Computed values

r2SCAN meta-GGA run on TiAu2 (I4/mmm) finished: maximum on-site magnetic moment = 0.65 μB, magnetisation μ0M = 0.00 T, magnitude of the spin polarization at the Fermi level = 0.0 %, FM stabilisation energy against the most favourable competing order = -18 meV per magnetic atom
r2SCAN+U run on layered perovskite O4Sr2V finished: maximum on-site magnetic moment = 0.77 μB, magnetisation μ0M = 0.00 T, FM stabilisation energy against the most favourable competing order = -11 meV per magnetic atom